DFT results

Within r²SCAN+rVV10, the etch step (*O)3Si(SH) + H2O(g) → (*O)3Si(OH) + H2S(g) (H2O replacing SH) on α-cristobalite SiO₂ cut along the (101) plane and hydroxylated to 4.9 Q³ Si–OH groups per nm² (1.63 nm² supercell) (remark: this method missed its lab check on barriers; a higher saddle may lie on the way) is found to have an activation barrier relative to the adsorbed reactants of 1.32 eV, a TS energy relative to isolated reactants of 0.56 eV and a reverse barrier height measured from the adsorbed product state of 1.44 eV.

The etch step (*Si)(*SiH)2SiH + H2(g) → (*Si)(*SiH)SiH2 + *SiH2 (H2 breaking the Si-Si chain bond) on Si(110) surface with each topmost Si atom bonded to one H atom (1.25 nm² supercell) was studied in HSE06-D3(BJ)//r²SCAN+rVV10 with a CCSD(T) cluster correction (remark: r2SCAN+rVV10 missed its lab check on barriers), where its activation barrier relative to the adsorbed reactants equals 3.20 eV, its TS energy relative to isolated reactants equals 3.16 eV and its activation energy of the reverse reaction equals 2.41 eV.